Calculated properties

ReGeAs (space group C2/m)
functional: r2SCAN
cell volume per atom: 16 Å³ per atom